DFT results

With r2SCAN+rVV10, we obtain for Pnma Ni3B(001) on P-1 HfZrO4(101) [baddeleyite (-101)] (remark: this method failed a lab check: work of separation) a work of separation of 2.23 J/m².
With r2SCAN+rVV10 with dielectric-dependent hybrid r2SCAN band edges, we obtain for the silver indium selenide (101) [I$\bar{4}$2d]/cadmium germanium arsenide (101) [I$\bar{4}$2d] interface, coincidence cell 2 (remark: this method missed its lab check) a valence offset (film less substrate) of -0.42 eV and a conduction offset (film less substrate) of 0.17 eV.
Calculations on the Sb$_{2}$AsS$_{2}$(20$\bar{1}$) [C2/m]/barium titanate (110) [P4mm] interface with r2SCAN+rVV10 with HSE06 band edges yield a valence offset (film less substrate) of 2.94 eV and a conduction offset (film less substrate) of 0.26 eV.
With DFT (r2SCAN), we obtain for ErZn12 on 4H-SiC(000-1) an interface energy of 1.89 J/m².